Calculated properties

crystal, symmetry, system, functional, remark, isotropic ¹⁸³W hyperfine coupling a [MHz]
ordered Hf0.5Zr0.5O2, "Pc, #7", "Sr_Hf–W_Hf complex, polar orthorhombic phase, Hf and Zr in alternate (001) planes, charge +1, spin 1/2, about C1 symmetry, nucleus: W with 7 O at 1.77 to 2.30 Å, part of the defect, 3.77 Å from the atom with the most spin", HSE06 hybrid DFT, transition-metal guests' couplings missed their lab check; this charge is never the stable one; the PAW potential made test molecules' isotropic parts too large; the isotropic part lacks core polarization; in a test radical the isotropic part was over 25% off the all-electron value, -0.10
monoclinic HfO2, P21/c, "C on O's site next to W on Hf's site, charge -2, spin 1, on the O site with 4 Hf at a mean 2.20 Å, about C1 symmetry, nucleus: W with 1 C at 2.04 Å and 6 O at 2.07 to 2.23 Å, part of the defect and with the most spin", HSE06 hybrid DFT, "transition-metal guests' couplings missed their lab check; much of the isotropic part may be the PAW potential's error; the PAW potential made test molecules' isotropic parts too large; the orbital term is left out, and may be large; the isotropic part lacks core polarization; in a test radical the isotropic part was over 25% off the all-electron value", -159